Calculated properties

| Formula | Space group | System | Functional | Remark | Result |
|---|---|---|---|---|---|
| α-quartz silica | - | F(O)–C(Si), total magnetization (μB): 0 for q = +1, 1 for q = 0, metastable minimum for q = +1 | HISS | it has rearranged away from the named sites; other motions may carry the capture; such barriers missed their lab check, and real ones can be far lower | ΔEb for e⁻ capture (Marcus), initial charge state +1 0.10 eV |
| HfZrO4 (HZO) | No. 7 | V(O)–V(O), Hf2Zr1-coordinated O site (⟨d⟩ 2.11 Å) and Hf2Zr2-coordinated O site (⟨d⟩ 2.19 Å), net magnetization 0 μB at charge +2, 1 μB at charge +1 | HISS | a lower electronic state was found; such barriers missed their lab check, and real ones can be far lower | ΔEb for e⁻ capture (Marcus), initial charge state +2 0.10 eV |
| BN | F-43m | N on B's site, net spin 1 μB at charge +1 and 0 μB at charge 0 | hybrid DFT (HSE06) | such barriers missed their lab check, and real ones can be far lower | ΔEb for e⁻ capture (Marcus), initial charge state +1 1.07 eV; hole capture barrier from Marcus theory (initial charge state 0) 0.87 eV |
| monoclinic zirconia | - | Au(Zr) defect, total magnetization (μB): 1 for q = -2, 0 for q = -3, metastable minimum for q = -2 | hybrid DFT (HSE06) | it has rearranged away from the named sites; other motions may carry the capture; one vibration describes it poorly; such barriers missed their lab check, and real ones can be far lower | ΔEb for e⁻ capture (Marcus), initial charge state -2 0.07 eV |
| rutile (titanium dioxide) | - | Mo(Ti) defect, total magnetization (μB): 2 for q = 0, 3 for q = -1, metastable minimum for q = 0 | DD-r2SCAN | the carrier changes its orbital on the way; depends on the cell's size; such barriers missed their lab check, and real ones can be far lower | ΔEb for e⁻ capture (Marcus), initial charge state 0 0.00 eV |
| wurtzite GaN | P63mc | B on Ga's site next to Be on Ga's site, net spin 1 μB at charge 0 and 0 μB at charge -1 | DD-r2SCAN | the pair isn't bound at some charges; from an extrapolated curve; such barriers missed their lab check, and real ones can be far lower | ΔEb for e⁻ capture (Marcus), initial charge state 0 0.37 eV; classical h⁺ capture barrier (CCD curve crossing, q_initial = -1) 0.00 eV; hole capture barrier from Marcus theory (initial charge state -1) 0.00 eV |
| GaSb (gallium antimonide) | - | Ga(Sb) defect, net spin moment: 0 μB for charge 0, 1 μB for charge -1 | hybrid DFT (HSE06) | the spin is unsure; depends on the cell's size; such barriers missed their lab check, and real ones can be far lower | hole capture barrier from Marcus theory (initial charge state -1) 0.04 eV |
| bixbyite In2O3 | Ia-3 | Tc on In's site, on the In site with 6 O neighbours at a mean 2.19 Å, net spin 2 μB at charge +2 and 3 μB at charge +1, in a metastable form at charge +1 | DFT (r2SCAN) | the host also self-traps holes; from an extrapolated curve; such barriers missed their lab check, and real ones can be far lower | hole capture barrier from Marcus theory (initial charge state +1) 0.01 eV |
| Si (silicon) | - | Sn(Si)–Se(Si), net spin moment: 1 μB for charge +1, 0 μB for charge 0 | DD-r2SCAN | such barriers missed their lab check, and real ones can be far lower | ΔEb for e⁻ capture (Marcus), initial charge state +1 0.69 eV |
| MgO | Fm-3m | Nb on Mg's site, net spin 1 μB at charge +2 and 2 μB at charge +1 | DFT (r2SCAN) | the carrier changes its orbital on the way; such barriers missed their lab check, and real ones can be far lower | ΔEb for e⁻ capture (Marcus), initial charge state +2 0.51 eV; hole capture barrier from Marcus theory (initial charge state +1) 0.56 eV |
| cubic BAs | F-43m | Ti on B's site, net spin 0 μB at charge +1 and 1 μB at charge 0, in a metastable form at charge 0 | DD-r2SCAN | it has rearranged away from the named sites; other motions may carry the capture; such barriers missed their lab check, and real ones can be far lower | ΔEb for e⁻ capture (Marcus), initial charge state +1 1.28 eV |
| GaP (gallium phosphide) | - | Mn(Ga) defect, net spin moment: 4 μB for charge 0, 5 μB for charge -1 | DFT (r2SCAN) | such barriers missed their lab check, and real ones can be far lower | hole capture barrier from Marcus theory (initial charge state -1) 0.11 eV |
| rutile germanium dioxide | - | Ag(Ge) defect, net spin moment: 2 μB for charge -1, 1 μB for charge -2 | DD-r2SCAN | such barriers missed their lab check, and real ones can be far lower | ΔEb for e⁻ capture (Marcus), initial charge state -1 0.05 eV; classical h⁺ capture barrier (CCD curve crossing, q_initial = -2) 2.08 eV; hole capture barrier from Marcus theory (initial charge state -2) 1.79 eV |
| C (carbon) | No. 227 | Y(C) defect, net spin moment: 1 μB for charge +2, 0 μB for charge +1 | HISS | may be a broken-symmetry spin state; the spin is unsure; such barriers missed their lab check, and real ones can be far lower | hole capture barrier from Marcus theory (initial charge state +1) 0.03 eV |
| 4H-SiC | P63mc | Cl on C's site next to interstitial F, on the quasi-cubic site of C, net spin 0 μB at charge +2 and 1 μB at charge +1 | HISS | other motions may carry the capture; the carrier moves to other atoms on the way, and a lower barrier may exist; such barriers missed their lab check, and real ones can be far lower | ΔEb for e⁻ capture (Marcus), initial charge state +2 0.07 eV |
| AlN (aluminum nitride) | - | Au(Al) defect, net spin moment: 1 μB for charge -1, 0 μB for charge -2 | DD-r2SCAN | the carrier changes its orbital on the way; such barriers missed their lab check, and real ones can be far lower | ΔEb for e⁻ capture (Marcus), initial charge state -1 2.49 eV; hole capture barrier from Marcus theory (initial charge state -2) 2.23 eV |